r²SCAN+rVV10 run on unsupported 6-cation-layer HfO₂ (001) slab cleaved from the monoclinic P21/c phase, with 2 HF taken up on each face per 26 Å² cell (remark: not checked against measurements; sensitive to the arrangement of H) finished: ⟨q_Bader⟩ of cations in cation layer 1 (numbered from the higher-E_vac side) = 2.70 e, ⟨q_Bader⟩ of cations in cation layer 2 (numbered from the higher-E_vac side) = 2.65 e, ⟨q_Bader⟩ of cations in cation layer 3 (numbered from the higher-E_vac side) = 2.65 e, ⟨q_Bader⟩ of cations in cation layer 4 (numbered from the higher-E_vac side) = 2.65 e, ⟨q_Bader⟩ of cations in cation layer 5 (numbered from the higher-E_vac side) = 2.65 e, ⟨q_Bader⟩ of cations in cation layer 6 (numbered from the higher-E_vac side) = 2.71 e
r²SCAN+rVV10 run on a free-standing (001) film of 3 cation layers cut from monoclinic (P21/c) ZrO2, bare (remark: not checked against measurements; it may have no barrier to the lower form; only metastable) finished: ⟨q_Bader⟩ of cations in cation layer 1 (numbered from the higher-E_vac side) = 2.60 e, ⟨q_Bader⟩ of cations in cation layer 2 (numbered from the higher-E_vac side) = 2.67 e, ⟨q_Bader⟩ of cations in cation layer 3 (numbered from the higher-E_vac side) = 2.58 e
r²SCAN+rVV10 run on a free-standing (110) film of 10 cation layers cut from monoclinic (P21/c) Hf0.5Zr0.5O2, Hf and Zr in alternate planes, bare (remark: not checked against measurements) finished: ⟨q_Bader⟩ of cations in cation layer 1 (numbered from the higher-E_vac side) = 2.59 e, ⟨q_Bader⟩ of cations in cation layer 2 (numbered from the higher-E_vac side) = 2.64 e, ⟨q_Bader⟩ of cations in cation layer 3 (numbered from the higher-E_vac side) = 2.66 e, ⟨q_Bader⟩ of cations in cation layer 4 (numbered from the higher-E_vac side) = 2.66 e, ⟨q_Bader⟩ of cations in cation layer 5 (numbered from the higher-E_vac side) = 2.66 e, ⟨q_Bader⟩ of cations in cation layer 6 (numbered from the higher-E_vac side) = 2.66 e